At the DFT-PBEsol level, HfTaMn₂ (space group P4/mmm) shows an elastic stiffness coefficient c12 of 123.1 GPa, an elastic stiffness coefficient c13 of 120.6 GPa, an elastic stiffness coefficient c33 of 388.6 GPa, an elastic stiffness coefficient c44 of 68.74 GPa, a maximum local spin moment of 0.258 μ_B and a Hill-averaged Poisson ratio of 0.312.

According to DFT-r2SCAN, FeRh₂Ge (space group I4/mmm) has an elastic stiffness coefficient c12 of 198.6 GPa, an elastic stiffness coefficient c13 of 176.5 GPa, an elastic stiffness coefficient c33 of 312.9 GPa, an elastic stiffness coefficient c44 of 89.72 GPa, a maximum local spin moment of 3.352 μ_B and a Hill-averaged Poisson ratio of 0.339.

At the DFT-PBEsol level, CoPdNi₂ (space group P4/mmm) shows an elastic stiffness coefficient c12 of 104.7 GPa, an elastic stiffness coefficient c13 of 182.4 GPa, an elastic stiffness coefficient c33 of 294.1 GPa, an elastic stiffness coefficient c44 of 131.6 GPa, a maximum local spin moment of 1.810 μ_B and a Hill-averaged Poisson ratio of 0.309.

At the DFT-PBEsol level, Co₂AgCu (space group I4/mmm) shows an elastic stiffness coefficient c12 of 190.3 GPa, an elastic stiffness coefficient c13 of 137.8 GPa, an elastic stiffness coefficient c33 of 226.5 GPa, an elastic stiffness coefficient c44 of 83.82 GPa, a maximum local spin moment of 1.743 μ_B and a Hill-averaged Poisson ratio of 0.367.